First-principles data

At the DFT-PBEsol level, the (11-20) surface of CoCu2Al (space group R3m) (6.5 Å film) shows a computed electronic band gap of 0.00 eV.
At the SOGGA level, the (10-10) surface plane of CaScSe2 (space group No. 166) (film thickness 6.8 Å) (remark: doubtful: it includes the strain energy of another functional's geometry) shows a surface formation energy of 1.17 J/m².
At the DFT-PBEsol level, Cd4HgSeTe4 (space group No. 82) shows an elastic constant C13 of 37.67 GPa, an elastic constant C33 of 54.70 GPa, an elastic constant C44 of 20.35 GPa and a VRH Poisson's ratio of 0.351.
At the DFT-r2SCAN level, S_{Se} in spinel Lu2MnSe4 (x_S = 12.5%) shows a net μ_spin per cell of 10 Bohr magnetons and a maximum atom-resolved spin moment of 4.464 Bohr magnetons.
According to vdW-DF-C09, the (10-10) surface plane of CuGe2Mg3Sc3 (space group No. 189) (film thickness 12.1 Å) has a density of electronic states g(E) within roughly 0.2 eV on either side of the Fermi level of 0.523 states/eV per atom.
According to PBEsol+DMFT, Sn substituting for Mn in MnCo2Al (space group Fm-3m) (1 in 8) has a highest long-lived on-site d-electron moment in the paramagnetic (PM) phase of 3.274 Bohr magnetons and a largest equal-time local magnetic moment of any d shell of 3.488 Bohr magnetons.
At the PBEsol+U level, Pd3Sb4U3 (space group No. 220) shows a maximum atom-resolved spin moment of 2.066 Bohr magnetons.
At the DFT-r2SCAN level, neutral Vac_{Sc} in AsSc2Te (space group No. 194) (pure-element reservoirs, 32-atom supercell) shows a formation enthalpy of 2.53 eV.
At the DFT-HSE06 level, Ge substituting for As (site 1 of 2) in TaNbAsP (space group Cc) (1 in 8) shows a computed E_gap (HOMO-LUMO) of 0.000 eV.
According to MS0, Pt_{Hg} in tiemannite (mercury selenide) (on 1 of 16 sublattice sites) (remark: doubtful: the moment doesn't fit the electron count, so bands are partly filled on this k-mesh) has a computed E_gap (HOMO-LUMO) of 0.000 eV.
According to DFT-r2SCAN, Ru_{Ti} (site 2 of 2) in γ-trititanium pentoxide (on 1 of 12 sublattice sites) has an energy of substitution of 4.62 eV.
At the DFT-PBEsol level, AlGa3O4 (space group C2) shows a calculated density of 4.697 g/cm^3, a mean nearest-neighbour distance of 1.916 Å, a lattice parameter along the a axis of 5.108 Å, a unit-cell parameter b of 8.256 Å, a cell length c of 5.111 Å and a β angle of the conventional unit cell of 100.0 degrees.